Computed values

RPBE at r²SCAN's lattice predicts that a N dopant on an O site next to a Zr dopant on a Sc site in C-type Sc2O3 (q = -2, point group C1) has a mean separation of the defect's nitrogen atom from 3 neighbouring scandium atoms of 2.087 Å.